Calculated properties

| crystal | symmetry | functional | formation energy [eV/atom] |
|---|---|---|---|
| CaNiTeO6 | P312, no. 149 | r²SCAN+U | -1.65 |